Compound  Case  Method  Remark  Result
amorphous In-Ga-Zn oxide (In:Ga:Zn = 10:1:1)  In atom (bonded to 5 O; 2.56 Å from the defect) at an O vacancy (charge +2; the missing O was bonded to 4 In; nearest metals In at 2.2 Å, In at 2.5 Å, In at 2.6 Å, In at 2.6 Å and In at 3.7 Å)  HSE06 on r2SCAN geometries  such values missed their lab check, which had only other elements; a learned potential made the glass  quadrupole coupling C_Q of ¹¹⁵In -192 MHz
decomposition of surface-bound Al(CH$_{3}$)Br$_{2}$ to surface-bound Al(CH$_{3}$)Br and bromine adatom on Mo(111)  -  harmonic transition-state theory on r2SCAN+rVV10//rev-vdW-DF2  the same calculation in rev-vdW-DF2 missed its lab check on barriers  log10 of the forward rate constant in s⁻¹ (200 °C) 9.8; log10 of the forward rate constant in s⁻¹ (300 °C) 10.2; log10 of the forward rate constant in s⁻¹ (400 °C) 10.5; log10 of the backward rate constant in s⁻¹ (300 °C, per site at unit coverages) 6.6; log10 of the reaction probability per collision from the gas (300 °C) 0.0
OH-terminated amorphous Al$_{2}$O$_{3}$ (7.2 OH nm⁻²)  (dimethylamino)trimethylsilane adsorbed, 1.11 nm² cell  rev-vdW-DF2//r2SCAN+rVV10  not checked against measurements; one patch of a glass that a learned potential made; the slab has a lower form  molecular adsorption energy (negative if bound) -1.04 eV
amorphous form of Y$_{2}$O$_{3}$  -  r2SCAN+rVV10  a learned potential made the glass  density 5.17 g/cm³